Computed values

* gas-phase dissociative ionization e⁻ + SiF3(dmp) → SiF2(dmp)⁺ + F + 2 e⁻, dmp: 3-dimethylaminopropyl: r2SCAN-D4//ωB97X-D3(BJ) (remark: not checked against measurements) thermochemical threshold at 0 K 11.28 eV
* bare molybdenum(110), MoO2Cl2 adsorbed on a full inhibitor layer of HCOOH (bound by HCOOH → CHO2* + ½ H2; 7.2 per nm²), less one molecule per cell,, supercell area 1.54 nm², p_gas = 10 Pa: transition-state theory on rev-vdW-DF2//r2SCAN+rVV10 (remark: not checked against measurements; with estimated vibrations) log10 of the equilibrium fractional coverage by the intact molecule at 400 °C, ignoring reactions -2.1
* H-elimination step SiH₂N(C(CH₃)(NCH₃))(CH₃)(ad) → SiHN(C(CH₃)(NCH₃))(CH₃)(ad) + H(ad) on the Ru/Si termination of CsCl-structure RuSi(110): harmonic transition-state theory on rev-vdW-DF2 (remark: this method missed its lab check on barriers) lg(k_fwd/s⁻¹) at 200 °C 9.3, lg(k_fwd/s⁻¹) at 300 °C 10.1, lg(k_fwd/s⁻¹) at 400 °C 10.6, log10 of the site-normalized backward rate constant in s⁻¹ at unit coverages, 300 °C 11.0
* the gas-phase reaction Co(acac)(C4H6) → Co(acac) + butadiene, C4H6: butadiene, acac: acetylacetonato: a collision-limit estimate on ωB97M-V//PBE0-D3(BJ) (remark: not checked against measurements; unsure, as CCSD(T) disagrees; spin-contaminated; a ground state's spin is unsure) log10(k∞,max/s⁻¹) at 200 °C -1.1, log10(k∞,max/s⁻¹) at 300 °C 2.5, log10(k∞,max/s⁻¹) at 400 °C 5.0
* InGaZnO₄ (amorphous, low density, 5.24 g/cm³), O atom (neighbours In at 2.07 Å (which has 5 O), In at 2.11 Å (5 O), In at 2.12 Å (6 O)), melt-quench model no. 1, without defects, 1 eV smearing, energy calibration from the experimental ZnO peak position: r2SCAN with half a core hole (remark: such values missed their lab check; a learned potential made the glass) O K-edge absorption onset at a cross section of 0.25 Mb 531.22 eV, centroid energy of the O K-edge absorption spectrum between 528 and 548 eV 538.49 eV, position of the 1st of 3 absorption peaks at the O K edge 532.8 eV, E_peak (O K-edge XAS, 2nd of 3 peaks) 538.8 eV, hν at O K-edge XAS peak 3 of 3 543.6 eV
* first transition state in the aqueous cleavage of the Si-O bond of Si(SiH3)3-OH (a cluster model of silicon) by HF, 3 further explicit waters, etchant at 1 mol/L, associative path; at this point: Si-F forms and 2 H transfers: B3LYP-D4/C-PCM Si-O bond distance (bond to the leaving group) 1.708 Å, imaginary frequency (absolute value) 122 cm^-1, Si-F distance (forming bond) 2.135 Å, attack angle relative to the bond to the leaving group 81 deg
* zinc-blende SiGe, Ga_Si-V_Si complex, chemically ordered alloy, total spin moment of 1 μ_B in the -2 charge state and 0 μ_B in the -3 charge state: HISS (remark: the same atoms are lower as another defect; the pair isn't bound at some charges; this method missed its lab check) E(2−/3−) - E_VBM 1.27 eV, E_CBM - E(2−/3−) 0.08 eV
* CuAu-I ordered InGaAs₂, V_Ga defect, total magnetic moment 0 μB for q = -1 and 1 μB for q = -2: HISS (remark: the spin is unsure; may be a broken-symmetry spin state) ΔQ (-1/-2) 9.13 amu^½ Å, largest atomic displacement between the -1 and -2 charge states 0.45 Å